Calculated properties

1. SiO<sub>2</sub> on polar-face GaN, O atom (bonded to 2 Si at 1.59 to 1.60 Å with an angle of 154°; 4.3 Å from the defect's centre; 1.4 Å into the amorphous SiO2 from the interface at the N face (000-1) of GaN) at an O vacancy (charge 0; 1.3 Å into the amorphous SiO2 from the interface at the N face (000-1) of GaN) in a stack: PBEsol ΔSCF on HSE06 geometries (remark: atoms' shifts narrowly missed their lab check; one small model of the interface) core-level O 1s binding-energy shift (relative to the mean line inside the amorphous SiO2 without the defect) -0.41 eV, initial-state part of the O 1s shift (relative to the mean line inside the amorphous SiO2 without the defect) 0.08 eV, final-state (screening) part of the O 1s shift (relative to the mean line inside the amorphous SiO2 without the defect) -0.49 eV